First-principles data

Formula	System	Functional	Remark	Result
SiH3(NiPr2) on unpassivated, bare Ru(0001)	coverage 0.99 per nm², intact	r2SCAN+rVV10	at best metastable, as a reacted form is lower in r2SCAN+rVV10	energy cost of deforming the surface to its adsorbed geometry 0.02 eV; deformation energy of the adsorbate 0.24 eV; interaction term of the adsorption energy, with adsorbate and surface in their deformed geometries -1.32 eV; nonlocal dispersion contribution to the adsorption energy -0.73 eV
Hf(OMe)4 adsorbed on amorphous Si3N4 with 4.3 NH2 and 4.3 NH per nm²	coverage 0.86 per nm², intact	r2SCAN+rVV10	one small patch, and a learned potential made the glass; the surface is metastable, as it has a lower form	shortest interfacial Hf-N bond, adsorbate Hf to substrate N 2.24 Å; shortest interfacial O-Si bond, adsorbate O to substrate Si 1.83 Å; shortest H···O hydrogen-bond distance (surface N-H donor) 2.14 Å; largest change in Hf-O bond length on adsorption 0.301 Å; largest change in C-O bond length on adsorption 0.022 Å